Relaxed structures from a DFT study of these cases:
- trimethylindium adsorbed on a full inhibitor layer of aniline (bound by aniline → C6H6N* + ½ H2; 4.5 per nm²) on bare TiN(100)
- the reaction InMe3 → InMe2* + Me* (InMe3 = trimethylindium) at a full inhibitor layer of aniline (bound by aniline → C6H6N* + ½ H2; 4.5 per nm²) on bare TiN(100)
- the reaction [C6H6N]* + InMe3 → Me* + [C6H6N]InMe2 (InMe3 = trimethylindium) at a full inhibitor layer of aniline (bound by aniline → C6H6N* + ½ H2; 4.5 per nm²) on bare TiN(100)
- trimethylindium adsorbed on a full inhibitor layer of aniline (bound by aniline → C6H6N* + ½ H2; 4.5 per nm²), less one molecule per cell, on bare TiN(100)
- the reaction InMe3 → InMe2* + Me* (InMe3 = trimethylindium) at a full inhibitor layer of aniline (bound by aniline → C6H6N* + ½ H2; 4.5 per nm²), less one molecule per cell, on bare TiN(100)
- the reaction [C6H6N]* + InMe3 → Me* + [C6H6N]InMe2* (InMe3 = trimethylindium) at a full inhibitor layer of aniline (bound by aniline → C6H6N* + ½ H2; 4.5 per nm²), less one molecule per cell, on bare TiN(100)

They can include metastable forms and reference structures, such as a clean host or a free molecule. Learned potentials proposed many of the starting structures, and made any amorphous part.

A slab (C51H57InN88Ti80), relaxed in r2SCAN+rVV10 with the first 80 atoms held:
277
Lattice="13.3585 0 0 0 13.3585 0 0 0 30" pbc="T T F"
N 0 0 6
N 6.679 0 6
Ti 4.676 0.668 6
Ti 11.355 0.668 6
N 2.672 1.336 6
N 9.351 1.336 6
Ti 0.668 2.004 6
Ti 7.347 2.004 6
N 5.343 2.672 6
N 12.023 2.672 6
Ti 3.34 3.34 6
Ti 10.019 3.34 6
N 1.336 4.008 6
N 8.015 4.008 6
Ti 6.011 4.676 6
Ti 12.691 4.676 6
N 4.008 5.343 6
N 10.687 5.343 6
Ti 2.004 6.011 6
Ti 8.683 6.011 6
N 0 6.679 6
N 6.679 6.679 6
Ti 4.676 7.347 6
Ti 11.355 7.347 6
N 2.672 8.015 6
N 9.351 8.015 6
Ti 0.668 8.683 6
Ti 7.347 8.683 6
N 5.343 9.351 6
N 12.023 9.351 6
Ti 3.34 10.019 6
Ti 10.019 10.019 6
N 1.336 10.687 6
N 8.015 10.687 6
Ti 6.011 11.355 6
Ti 12.691 11.355 6
N 4.008 12.023 6
N 10.687 12.023 6
Ti 2.004 12.691 6
Ti 8.683 12.691 6
Ti 0 0 8.112
Ti 6.679 0 8.112
N 4.676 0.668 8.112
N 11.355 0.668 8.112
Ti 2.672 1.336 8.112
Ti 9.351 1.336 8.112
N 0.668 2.004 8.112
N 7.347 2.004 8.112
Ti 5.343 2.672 8.112
Ti 12.023 2.672 8.112
N 3.34 3.34 8.112
N 10.019 3.34 8.112
Ti 1.336 4.008 8.112
Ti 8.015 4.008 8.112
N 6.011 4.676 8.112
N 12.691 4.676 8.112
Ti 4.008 5.343 8.112
Ti 10.687 5.343 8.112
N 2.004 6.011 8.112
N 8.683 6.011 8.112
Ti 0 6.679 8.112
Ti 6.679 6.679 8.112
N 4.676 7.347 8.112
N 11.355 7.347 8.112
Ti 2.672 8.015 8.112
Ti 9.351 8.015 8.112
N 0.668 8.683 8.112
N 7.347 8.683 8.112
Ti 5.343 9.351 8.112
Ti 12.023 9.351 8.112
N 3.34 10.019 8.112
N 10.019 10.019 8.112
Ti 1.336 10.687 8.112
Ti 8.015 10.687 8.112
N 6.011 11.355 8.112
N 12.691 11.355 8.112
Ti 4.008 12.023 8.112
Ti 10.687 12.023 8.112
N 2.004 12.691 8.112
N 8.683 12.691 8.112
Ti 4.7 0.65 10.222
Ti 11.379 0.651 10.222
N 2.678 1.329 10.238
N 9.357 1.329 10.237
Ti 0.67 2.003 10.23
Ti 7.349 2.002 10.231
N 5.337 2.678 10.243
N 12.017 2.678 10.242
Ti 3.311 3.355 10.223
Ti 9.99 3.354 10.222
Ti 6.056 4.686 10.231
Ti 12.736 4.687 10.231
N 10.687 5.343 10.248
Ti 1.961 6.003 10.222
Ti 8.639 6.002 10.222
Ti 4.701 7.329 10.224
Ti 11.38 7.33 10.22
N 2.679 8.008 10.238
N 9.358 8.008 10.237
Ti 0.671 8.682 10.231
Ti 7.349 8.682 10.231
N 5.338 9.357 10.242
N 12.017 9.357 10.242
Ti 3.312 10.034 10.222
Ti 9.991 10.034 10.22
Ti 6.056 11.366 10.229
Ti 12.736 11.367 10.229
N 4.007 12.022 10.249
N 10.687 12.023 10.249
Ti 1.96 12.682 10.221
Ti 8.639 12.683 10.221
N 6.676 0.007 10.259
N 13.356 0.007 10.258
N 1.338 4.001 10.256
N 8.017 4 10.256
N 4.008 5.343 10.25
N 6.677 6.685 10.261
N 13.356 6.686 10.259
N 1.338 10.68 10.255
N 8.018 10.68 10.254
Ti 2.664 1.34 12.224
Ti 9.342 1.34 12.225
Ti 5.35 2.664 12.225
Ti 12.029 2.663 12.224
Ti 4.002 5.345 12.24
Ti 10.679 5.345 12.238
Ti 2.667 8.022 12.223
Ti 9.344 8.021 12.223
Ti 5.353 9.34 12.224
Ti 12.03 9.343 12.223
Ti 4.001 12.023 12.239
Ti 10.682 12.025 12.238
N 4.645 0.668 12.328
N 11.325 0.668 12.327
N 0.671 2.006 12.329
N 7.348 2.003 12.332
N 3.36 3.332 12.337
N 10.04 3.332 12.333
N 6.004 4.677 12.347
N 12.684 4.679 12.341
N 2.015 6.017 12.326
N 8.695 6.015 12.326
N 4.65 7.347 12.334
N 11.324 7.348 12.323
N 0.67 8.687 12.333
N 7.351 8.686 12.33
N 3.362 10.009 12.336
N 10.041 10.01 12.333
N 6.006 11.358 12.335
N 12.683 11.36 12.338
N 2.015 12.696 12.323
N 8.694 12.696 12.323
Ti 1.369 4.002 12.536
Ti 8.048 4 12.533
Ti 6.656 6.664 12.514
Ti 13.328 6.67 12.524
Ti 1.367 10.684 12.531
Ti 8.05 10.682 12.531
Ti 6.649 13.351 12.526
Ti 13.33 13.353 12.519
H 2.889 1.78 14.447
H 9.573 1.767 14.398
H 2.721 8.395 14.445
H 9.517 8.427 14.442
N 6.576 0.157 14.497
N 13.274 0.192 14.489
N 1.427 4.044 14.502
N 8.115 4.031 14.499
N 6.625 6.858 14.499
N 13.241 6.853 14.491
N 8.125 10.736 14.491
N 1.432 10.754 14.493
H 11.836 4.568 14.614
H 5.147 11.247 14.552
H 11.855 11.278 14.608
H 5.253 4.572 14.699
H 0.469 1 14.772
H 7.134 0.955 14.801
H 1.018 4.921 14.821
H 7.733 4.916 14.833
H 0.428 7.664 14.779
H 7.178 7.673 14.76
H 7.742 11.626 14.806
H 1.075 11.657 14.802
C 9.164 2.014 15.376
C 2.497 2.058 15.424
C 2.369 8.713 15.424
C 9.141 8.726 15.419
C 8.452 3.218 15.549
C 11.877 5.124 15.546
C 5.206 11.765 15.504
C 11.911 11.824 15.545
C 1.771 3.257 15.569
C 5.231 5.188 15.594
C 12.591 6.338 15.592
C 5.944 6.409 15.6
C 8.456 9.948 15.561
C 1.727 9.957 15.565
C 5.938 12.966 15.589
C 12.637 13.031 15.594
H 10.024 0.265 16.258
H 3.13 6.945 16.347
H 3.38 0.344 16.351
C 9.487 1.187 16.442
H 9.966 6.986 16.351
C 2.831 1.264 16.511
C 2.651 7.902 16.511
C 9.451 7.926 16.508
H 10.839 3.613 16.645
H 4.16 10.223 16.552
H 10.868 10.314 16.642
C 4.674 11.171 16.64
H 4.086 3.775 16.713
C 11.337 4.572 16.7
C 4.598 4.728 16.735
C 11.378 11.267 16.699
C 12.751 0.315 16.843
C 12.678 6.996 16.836
C 5.972 7.143 16.805
H 6.505 8.087 16.832
C 6.057 0.207 16.859
H 6.596 1.144 16.947
H 13.283 1.258 16.899
C 1.424 3.632 16.888
C 8.117 3.567 16.877
H 13.191 7.95 16.888
C 8.128 10.343 16.877
C 1.412 10.361 16.882
H 0.881 4.559 17.04
H 0.938 11.325 17.032
H 7.617 11.288 17.026
H 7.592 4.501 17.051
C 9.142 1.552 17.737
C 2.481 1.655 17.798
C 2.326 8.318 17.797
C 9.118 8.336 17.794
C 8.471 2.756 17.941
C 11.458 5.22 17.925
C 4.602 5.485 17.908
C 5.302 6.695 17.928
C 4.819 11.766 17.888
C 11.519 11.903 17.928
C 1.782 2.849 17.972
C 12.129 6.44 17.978
C 1.711 9.558 17.967
C 8.461 9.554 17.963
C 5.511 12.971 17.984
C 12.206 13.114 17.985
H 9.399 0.909 18.569
H 2.754 1.039 18.645
H 2.542 7.683 18.647
H 9.365 7.713 18.643
H 3.985 5.176 18.745
H 11.031 4.781 18.818
H 5.297 7.315 18.819
H 4.4 11.293 18.768
H 11.102 11.456 18.821
H 5.623 0.105 18.944
H 12.318 0.275 18.931
H 5.539 2.507 18.911
H 8.211 3.067 18.945
H 12.221 6.972 18.919
H 1.504 3.174 18.969
H 1.454 9.903 18.962
H 8.197 9.893 18.959
H 8.345 5.568 19.088
C 5.583 2.68 19.987
C 8.016 5.612 20.126
H 6.359 2.036 20.406
H 4.622 2.404 20.423
In 6.017 4.781 20.352
H 8.022 6.653 20.451
H 8.73 5.052 20.735
H 3.515 5.594 21.224
H 4.577 7.014 21.162
C 4.525 5.956 21.425
H 4.698 5.876 22.501

A slab (C51H57InN88Ti80), relaxed in r2SCAN+rVV10 with the first 80 atoms held:
277
Lattice="13.3585 0 0 0 13.3585 0 0 0 30" pbc="T T F"
N 0 0 6
N 6.679 0 6
Ti 4.676 0.668 6
Ti 11.355 0.668 6
N 2.672 1.336 6
N 9.351 1.336 6
Ti 0.668 2.004 6
Ti 7.347 2.004 6
N 5.343 2.672 6
N 12.023 2.672 6
Ti 3.34 3.34 6
Ti 10.019 3.34 6
N 1.336 4.008 6
N 8.015 4.008 6
Ti 6.011 4.676 6
Ti 12.691 4.676 6
N 4.008 5.343 6
N 10.687 5.343 6
Ti 2.004 6.011 6
Ti 8.683 6.011 6
N 0 6.679 6
N 6.679 6.679 6
Ti 4.676 7.347 6
Ti 11.355 7.347 6
N 2.672 8.015 6
N 9.351 8.015 6
Ti 0.668 8.683 6
Ti 7.347 8.683 6
N 5.343 9.351 6
N 12.023 9.351 6
Ti 3.34 10.019 6
Ti 10.019 10.019 6
N 1.336 10.687 6
N 8.015 10.687 6
Ti 6.011 11.355 6
Ti 12.691 11.355 6
N 4.008 12.023 6
N 10.687 12.023 6
Ti 2.004 12.691 6
Ti 8.683 12.691 6
Ti 0 0 8.112
Ti 6.679 0 8.112
N 4.676 0.668 8.112
N 11.355 0.668 8.112
Ti 2.672 1.336 8.112
Ti 9.351 1.336 8.112
N 0.668 2.004 8.112
N 7.347 2.004 8.112
Ti 5.343 2.672 8.112
Ti 12.023 2.672 8.112
N 3.34 3.34 8.112
N 10.019 3.34 8.112
Ti 1.336 4.008 8.112
Ti 8.015 4.008 8.112
N 6.011 4.676 8.112
N 12.691 4.676 8.112
Ti 4.008 5.343 8.112
Ti 10.687 5.343 8.112
N 2.004 6.011 8.112
N 8.683 6.011 8.112
Ti 0 6.679 8.112
Ti 6.679 6.679 8.112
N 4.676 7.347 8.112
N 11.355 7.347 8.112
Ti 2.672 8.015 8.112
Ti 9.351 8.015 8.112
N 0.668 8.683 8.112
N 7.347 8.683 8.112
Ti 5.343 9.351 8.112
Ti 12.023 9.351 8.112
N 3.34 10.019 8.112
N 10.019 10.019 8.112
Ti 1.336 10.687 8.112
Ti 8.015 10.687 8.112
N 6.011 11.355 8.112
N 12.691 11.355 8.112
Ti 4.008 12.023 8.112
Ti 10.687 12.023 8.112
N 2.004 12.691 8.112
N 8.683 12.691 8.112
Ti 4.7 0.651 10.222
Ti 11.378 0.652 10.222
N 2.678 1.33 10.238
N 9.357 1.329 10.237
Ti 0.67 2.003 10.231
Ti 7.349 2.002 10.232
N 5.338 2.677 10.242
N 12.017 2.678 10.241
Ti 3.311 3.355 10.223
Ti 9.99 3.354 10.223
Ti 6.056 4.685 10.231
Ti 12.736 4.687 10.23
N 10.687 5.343 10.249
Ti 1.961 6.005 10.223
Ti 8.64 6.004 10.223
Ti 4.7 7.33 10.225
Ti 11.379 7.331 10.221
N 2.679 8.009 10.238
N 9.358 8.008 10.237
Ti 0.671 8.682 10.233
Ti 7.35 8.682 10.232
N 5.338 9.356 10.242
N 12.018 9.357 10.242
Ti 3.312 10.033 10.223
Ti 9.99 10.034 10.222
Ti 6.056 11.366 10.229
Ti 12.735 11.366 10.229
N 4.008 12.022 10.249
N 10.687 12.022 10.249
Ti 1.961 12.684 10.221
Ti 8.64 12.684 10.222
N 6.676 0.006 10.259
N 13.356 0.007 10.259
N 1.339 4.002 10.256
N 8.017 4.001 10.256
N 4.008 5.343 10.25
N 6.677 6.685 10.261
N 13.356 6.686 10.259
N 1.339 10.681 10.255
N 8.018 10.681 10.254
Ti 2.663 1.341 12.225
Ti 9.34 1.341 12.226
Ti 5.352 2.663 12.225
Ti 12.032 2.663 12.224
Ti 4.002 5.346 12.24
Ti 10.68 5.345 12.238
Ti 2.663 8.022 12.225
Ti 9.343 8.022 12.224
Ti 5.354 9.34 12.225
Ti 12.032 9.342 12.224
Ti 4.002 12.024 12.238
Ti 10.682 12.025 12.238
N 4.645 0.668 12.327
N 11.325 0.669 12.326
N 0.671 2.006 12.329
N 7.349 2.004 12.332
N 3.36 3.332 12.336
N 10.041 3.332 12.331
N 6.005 4.677 12.347
N 12.685 4.679 12.341
N 2.016 6.016 12.326
N 8.696 6.015 12.326
N 4.65 7.347 12.335
N 11.325 7.348 12.324
N 0.67 8.686 12.332
N 7.351 8.686 12.33
N 3.362 10.01 12.333
N 10.041 10.011 12.333
N 6.006 11.358 12.337
N 12.684 11.36 12.338
N 2.016 12.696 12.322
N 8.694 12.696 12.323
Ti 1.37 4.002 12.537
Ti 8.049 4.001 12.534
Ti 6.656 6.663 12.515
Ti 13.328 6.668 12.523
Ti 1.369 10.685 12.53
Ti 8.05 10.683 12.532
Ti 6.648 13.348 12.525
Ti 13.33 13.35 12.519
H 2.889 1.775 14.445
H 9.604 1.778 14.391
H 2.801 8.43 14.432
H 9.535 8.436 14.436
N 6.577 0.158 14.494
N 13.275 0.186 14.487
N 1.427 4.039 14.5
N 8.119 4.025 14.499
N 13.247 6.848 14.489
N 6.629 6.853 14.499
N 1.434 10.744 14.491
N 8.12 10.73 14.491
H 11.824 4.573 14.604
H 5.131 11.255 14.565
H 11.84 11.279 14.604
H 5.255 4.568 14.685
H 0.473 0.992 14.769
H 7.14 0.953 14.792
H 1.02 4.917 14.82
H 7.74 4.91 14.836
H 0.443 7.654 14.776
H 7.181 7.668 14.762
H 1.067 11.641 14.807
H 7.734 11.618 14.809
C 9.18 2.011 15.367
C 2.498 2.054 15.422
C 2.41 8.714 15.407
C 9.151 8.726 15.414
C 8.458 3.208 15.545
C 11.876 5.123 15.54
C 5.2 11.777 15.514
C 11.907 11.821 15.543
C 1.773 3.253 15.568
C 5.242 5.173 15.586
C 12.599 6.331 15.59
C 5.954 6.393 15.601
C 1.739 9.943 15.557
C 8.455 9.941 15.559
C 5.939 12.975 15.59
C 12.642 13.022 15.593
H 10.049 0.262 16.242
H 3.199 6.951 16.318
H 9.993 6.992 16.342
H 3.383 0.341 16.35
C 9.504 1.179 16.428
C 2.835 1.261 16.51
C 2.697 7.895 16.487
C 9.468 7.926 16.501
H 10.833 3.613 16.636
H 4.15 10.248 16.577
H 10.858 10.315 16.638
H 4.106 3.746 16.698
C 11.339 4.567 16.693
C 4.616 4.7 16.727
C 4.67 11.193 16.657
C 11.376 11.263 16.697
C 12.768 0.301 16.845
C 12.7 6.98 16.837
C 5.991 7.114 16.813
H 6.523 8.059 16.846
C 6.065 0.224 16.856
H 6.608 1.159 16.934
H 13.308 1.239 16.902
C 8.115 3.546 16.873
C 1.428 3.63 16.886
H 13.221 7.929 16.892
C 1.406 10.326 16.875
C 8.121 10.33 16.876
H 0.884 4.556 17.038
H 0.911 11.279 17.033
H 7.602 11.27 17.027
H 7.581 4.475 17.052
C 9.151 1.534 17.725
C 2.486 1.654 17.797
C 2.353 8.291 17.774
C 9.13 8.329 17.787
C 8.47 2.731 17.934
C 11.473 5.206 17.921
C 4.629 5.444 17.907
C 5.326 6.655 17.937
C 4.826 11.794 17.901
C 11.528 11.894 17.927
C 1.787 2.848 17.971
C 12.153 6.421 17.979
C 1.716 9.518 17.954
C 8.461 9.541 17.961
C 5.523 12.997 17.987
C 12.224 13.099 17.987
H 9.41 0.887 18.554
H 2.761 1.04 18.645
H 2.576 7.651 18.619
H 9.384 7.707 18.635
H 4.027 5.117 18.748
H 11.049 4.764 18.814
H 5.321 7.268 18.832
H 4.41 11.328 18.786
H 11.112 11.446 18.822
H 5.641 0.135 18.943
H 12.345 0.255 18.934
H 8.203 3.032 18.939
H 12.254 6.945 18.923
H 5.58 2.541 18.971
H 1.511 3.175 18.968
H 1.447 9.848 18.952
H 8.194 9.874 18.958
H 8.445 5.55 19.061
C 5.563 2.754 20.041
C 8.156 5.543 20.112
H 4.558 2.556 20.418
In 6.114 4.834 20.371
H 6.264 2.078 20.536
H 8.249 6.556 20.507
H 8.853 4.895 20.65
H 3.707 6.068 20.996
C 4.711 6.135 21.42
H 5.031 7.178 21.394
H 4.643 5.832 22.467

A slab (C51H57InN88Ti80), relaxed in r2SCAN+rVV10 with the first 80 atoms held:
277
Lattice="13.3585 0 0 0 13.3585 0 0 0 30" pbc="T T F"
N 0 0 6
N 6.679 0 6
Ti 4.676 0.668 6
Ti 11.355 0.668 6
N 2.672 1.336 6
N 9.351 1.336 6
Ti 0.668 2.004 6
Ti 7.347 2.004 6
N 5.343 2.672 6
N 12.023 2.672 6
Ti 3.34 3.34 6
Ti 10.019 3.34 6
N 1.336 4.008 6
N 8.015 4.008 6
Ti 6.011 4.676 6
Ti 12.691 4.676 6
N 4.008 5.343 6
N 10.687 5.343 6
Ti 2.004 6.011 6
Ti 8.683 6.011 6
N 0 6.679 6
N 6.679 6.679 6
Ti 4.676 7.347 6
Ti 11.355 7.347 6
N 2.672 8.015 6
N 9.351 8.015 6
Ti 0.668 8.683 6
Ti 7.347 8.683 6
N 5.343 9.351 6
N 12.023 9.351 6
Ti 3.34 10.019 6
Ti 10.019 10.019 6
N 1.336 10.687 6
N 8.015 10.687 6
Ti 6.011 11.355 6
Ti 12.691 11.355 6
N 4.008 12.023 6
N 10.687 12.023 6
Ti 2.004 12.691 6
Ti 8.683 12.691 6
Ti 0 0 8.112
Ti 6.679 0 8.112
N 4.676 0.668 8.112
N 11.355 0.668 8.112
Ti 2.672 1.336 8.112
Ti 9.351 1.336 8.112
N 0.668 2.004 8.112
N 7.347 2.004 8.112
Ti 5.343 2.672 8.112
Ti 12.023 2.672 8.112
N 3.34 3.34 8.112
N 10.019 3.34 8.112
Ti 1.336 4.008 8.112
Ti 8.015 4.008 8.112
N 6.011 4.676 8.112
N 12.691 4.676 8.112
Ti 4.008 5.343 8.112
Ti 10.687 5.343 8.112
N 2.004 6.011 8.112
N 8.683 6.011 8.112
Ti 0 6.679 8.112
Ti 6.679 6.679 8.112
N 4.676 7.347 8.112
N 11.355 7.347 8.112
Ti 2.672 8.015 8.112
Ti 9.351 8.015 8.112
N 0.668 8.683 8.112
N 7.347 8.683 8.112
Ti 5.343 9.351 8.112
Ti 12.023 9.351 8.112
N 3.34 10.019 8.112
N 10.019 10.019 8.112
Ti 1.336 10.687 8.112
Ti 8.015 10.687 8.112
N 6.011 11.355 8.112
N 12.691 11.355 8.112
Ti 4.008 12.023 8.112
Ti 10.687 12.023 8.112
N 2.004 12.691 8.112
N 8.683 12.691 8.112
Ti 4.705 0.659 10.215
Ti 11.367 0.655 10.231
N 2.681 1.332 10.231
Ti 0.68 2.019 10.211
N 5.349 2.676 10.246
N 12.016 2.681 10.24
Ti 9.978 3.325 10.231
Ti 3.314 3.355 10.215
N 1.34 4.01 10.243
Ti 6.064 4.676 10.234
Ti 12.729 4.691 10.217
N 4.01 5.343 10.243
Ti 1.958 6.006 10.21
Ti 8.643 5.985 10.222
Ti 4.698 7.329 10.205
Ti 11.385 7.356 10.224
N 2.667 8.011 10.228
N 9.357 8.009 10.234
Ti 0.639 8.695 10.249
Ti 7.35 8.681 10.211
N 5.337 9.355 10.228
Ti 3.314 10.032 10.227
Ti 10.02 10.044 10.236
N 8.017 10.678 10.24
Ti 6.046 11.365 10.216
N 4.007 12.025 10.24
N 10.684 12.029 10.246
Ti 1.969 12.684 10.242
Ti 8.642 12.697 10.225
N 0.001 0.006 10.268
N 6.674 0.011 10.258
N 9.36 1.322 10.286
Ti 7.377 1.998 10.261
N 8.02 3.992 10.272
N 10.685 5.34 10.251
N 6.677 6.68 10.252
N 13.354 6.689 10.255
N 12.014 9.364 10.265
N 1.332 10.684 10.264
Ti 12.709 11.346 10.275
Ti 2.68 1.347 12.219
Ti 5.35 2.674 12.228
Ti 12.038 2.692 12.217
Ti 10.674 5.342 12.233
Ti 3.997 5.351 12.228
Ti 2.665 8.013 12.208
Ti 9.343 8.018 12.207
Ti 5.332 9.343 12.207
Ti 4.007 12.027 12.226
N 8.61 12.638 12.231
N 4.65 0.674 12.317
N 11.424 0.705 12.276
N 0.687 2.032 12.293
N 3.365 3.341 12.325
N 5.997 4.683 12.341
N 12.685 4.675 12.329
N 2.02 6.021 12.305
N 8.691 6.017 12.321
N 4.63 7.344 12.294
N 11.324 7.322 12.305
N 7.348 8.682 12.283
N 10.009 10.014 12.323
N 5.996 11.347 12.327
Ti 10.639 12.065 12.271
Ti 0.002 0.08 12.435
N 7.358 1.997 12.4
N 10.04 3.314 12.392
N 0.673 8.683 12.356
Ti 12.021 9.364 12.411
N 3.365 10.01 12.353
Ti 1.402 10.659 12.41
N 12.678 11.384 12.426
N 2.033 12.699 12.362
Ti 9.399 1.257 12.452
Ti 1.377 3.993 12.521
Ti 13.34 6.647 12.484
Ti 6.637 6.686 12.465
Ti 8.018 10.653 12.531
Ti 6.636 13.333 12.517
Ti 8.05 3.994 12.601
C 9.897 0.08 14.341
H 11.555 8.264 14.289
H 10.31 12.395 14.288
H 3.226 2.024 14.402
N 6.499 7.083 14.411
H 2.84 8.338 14.413
N 6.511 0.082 14.521
N 1.437 4.029 14.471
N 13.317 6.693 14.466
H 9.074 8.125 14.513
N 8.032 10.611 14.494
H 5.087 11.154 14.534
H 1.268 13.226 14.516
N 0.289 0.145 14.551
N 8.024 4.32 14.551
H 11.618 4.609 14.569
H 6.955 7.967 14.611
N 1.466 10.687 14.631
H 5.233 4.755 14.702
H 7.759 5.297 14.675
C 11.779 9.256 14.686
H 6.984 0.929 14.834
H 0.913 4.852 14.771
H 0.574 7.45 14.755
H 7.658 11.511 14.792
H 8.882 1.899 14.94
In 12.718 11.35 14.903
H 2.012 11.518 14.854
H 8.979 13.239 14.897
H 10.615 0.596 14.977
H 10.85 9.615 15.114
H 11.866 2.043 15.438
C 2.896 2.323 15.394
C 2.446 8.538 15.406
C 1.988 3.385 15.543
C 11.739 5.155 15.502
C 5.88 6.631 15.547
C 8.895 8.563 15.494
H 12.445 9.01 15.518
C 5.197 11.627 15.505
C 5.253 5.375 15.594
C 12.612 6.254 15.56
C 8.352 9.854 15.596
C 5.942 12.819 15.611
C 1.782 9.738 15.656
C 8.177 3.72 15.775
C 0.092 0.644 15.857
C 8.647 2.406 15.864
C 12.439 1.538 16.21
H 3.22 6.698 16.183
H 4.137 0.877 16.339
C 2.73 7.633 16.421
H 10.499 11.457 16.448
C 3.455 1.697 16.493
H 9.674 6.832 16.472
H 4.193 10.04 16.527
H 10.477 3.825 16.575
C 9.241 7.816 16.605
C 4.706 10.986 16.636
H 1.735 12.853 16.638
C 11.122 4.685 16.65
C 5.943 7.383 16.739
H 6.393 8.369 16.718
C 11.547 11.573 16.718
H 4.403 3.863 16.823
C 4.808 4.86 16.799
C 12.778 6.878 16.813
C 0.879 0.113 16.893
C 1.664 3.773 16.861
H 0.066 7.74 16.88
C 8.158 10.353 16.901
C 6.12 13.346 16.91
H 6.651 0.924 17.022
C 7.932 4.402 16.985
H 0.946 4.574 17.006
H 7.6 5.431 16.963
C 1.449 10.016 16.991
H 7.74 11.345 17.023
H 9.277 0.782 17.106
C 8.883 1.792 17.084
H 0.938 10.941 17.229
H 11.701 12.517 17.23
H 11.823 10.738 17.367
C 12.159 1.78 17.551
C 2.404 7.936 17.735
C 3.148 2.11 17.783
H 11.357 2.451 17.812
C 11.326 5.29 17.885
C 5.486 6.86 17.935
C 9.049 8.332 17.881
C 4.897 11.52 17.906
C 2.235 3.147 17.954
C 4.926 5.586 17.979
C 12.157 6.402 17.952
C 1.778 9.143 18.017
C 8.502 9.605 18.015
C 5.606 12.712 18.027
C 0.595 0.352 18.223
C 8.136 3.775 18.201
C 8.617 2.469 18.271
H 2.633 7.228 18.521
C 12.882 1.168 18.564
H 3.597 1.612 18.634
H 9.321 7.745 18.75
H 10.834 4.902 18.768
H 5.572 7.456 18.837
H 4.511 11.006 18.778
H 4.589 5.155 18.915
H 12.323 6.91 18.896
H 1.957 3.471 18.951
H 1.515 9.4 19.037
H 8.342 10.029 19.001
H 5.768 13.157 19.003
H 1.221 13.268 18.99
H 7.929 4.327 19.112
H 8.79 1.99 19.227
H 12.636 1.357 19.602
